Calculated properties

tetragonal AlHg₂CuS₄ [I4̄] by HSE → net magnetization 0.00 μ_B/atom
tetragonal Gd₄SiTe₃ [I4/mmm] by r²SCAN → net magnetization 0.00 μ_B/atom
tetragonal Bi₂AgY [P4/nmm] by r²SCAN → net magnetization 0.00 μ_B/atom
K2PdS2 [Immm] by r²SCAN → net magnetization 0.00 μ_B/atom